Calculations on the etch step (*Si)SiF3 + HCl(g) → *SiH + SiClF3(g) (HCl breaking the last Si-Si back bond) on Si(111), with one H on each top Si atom (1.15 nm² cell) with r2SCAN+rVV10 (remark: not checked against measurements) yield an adsorption energy of the pre-reaction complex (negative if exothermic) of -0.19 eV, a reaction energy ΔEr (free reactants → free products) of -0.68 eV, a ΔE_rxn from isolated reactants to adsorbed products (before desorption) of -0.86 eV and a desorption energy of the gas-phase product of 0.18 eV.